elementary step N₂H₄* ⟶ NH₂NH* + H* on a Rh(111) surface precovered with hexafluoroacetylacetonate at 1.3 nm⁻², 1.57 nm² cell, hfac: hexafluoroacetylacetonate by r2SCAN+rVV10//rev-vdW-DF2 (remark: the same calculation in rev-vdW-DF2 missed its lab check on clean surfaces' barriers; the slab's lower magnetic state isn't used; the clean surface's cell may differ in width) => ΔEa,app (covered − clean), with gas-phase reference states -0.34 eV
the reaction Ru(cymene)(tmm)* → Ru(CH2C(CH)CH2)(cymene)* + H* on Ru(0001) precovered with 5.0 O per nm², 1.59 nm² cell, cymene: p-cymene, tmm: trimethylenemethane by r2SCAN+rVV10//rev-vdW-DF2 (remark: the same calculation in rev-vdW-DF2 missed its lab check on clean surfaces' barriers; the barrier may be too low, as DFT didn't follow the whole path; the clean surface's value is doubtful) => ΔEa,app (covered − clean), with gas-phase reference states 0.34 eV
reaction SiH3N(CH3)2* → N(CH3)2* + SiH3* on Si-terminated PtSi(011) (axes b < a < c) precovered with 6.3 Cl per nm², simulation cell of 1.58 nm² in the surface plane by optB88-vdW//rev-vdW-DF2 (remark: the same calculation in rev-vdW-DF2 missed its lab check on clean surfaces' barriers; the surface itself rearranges; it binds differently on the clean surface) => ΔEa,app (covered − clean), with gas-phase reference states 1.57 eV
H₂* dissociation to 2 H* on acac/Mo(110) at 2.3 acac/nm², 1.75 nm² cell, acac: acetylacetonate by optB88-vdW//rev-vdW-DF2 (remark: the same calculation in rev-vdW-DF2 missed its lab check on clean surfaces' barriers; the layer has a lower arrangement that the search missed; the clean surface's cell may differ in width; the top lies below the separated reactants or products) => ΔEa,app (covered − clean), with gas-phase reference states 0.01 eV
reaction Ir(C2H4)2(acac)* → Ir(C2H4)(acac)* + C2H4* on Ir(211) precovered with 7.7 NH per nm², 1.82 nm² cell, acac: acetylacetonate by r2SCAN+rVV10//rev-vdW-DF2 (remark: the same calculation in rev-vdW-DF2 missed its lab check on clean surfaces' barriers; the barrier may be far too high, as the path may not begin at the reactant's lowest pose; it binds differently on the clean surface; the clean surface's value is doubtful) => ΔEa,app (covered − clean), with gas-phase reference states 2.60 eV
reaction Co(acac)3* → Co(CH3C(O)CHC(CH2)O)(acac)2* + H* on Si-terminated CoSi2(111) precovered with 6.1 H per nm², 1.49 nm² cell, acac: acetylacetonate by RPBE//rev-vdW-DF2 (remark: it binds differently on the clean surface) => ΔEa,app (covered − clean), with gas-phase reference states 0.15 eV
reaction Ti(CH3CH(CH3)O)4* → Ti(CH3CH(CH3)O)3* + CH3CH(CH3)O* on Si-terminated C54-TiSi2(111) precovered with 3.3 N(CH3)2 per nm², simulation cell of 1.82 nm² in the surface plane by optB88-vdW//rev-vdW-DF2 (remark: the same calculation in rev-vdW-DF2 missed its lab check on clean surfaces' barriers; only an estimate, as no saddle converged; it binds differently on the clean surface) => ΔEa,app (covered − clean), with gas-phase reference states 1.48 eV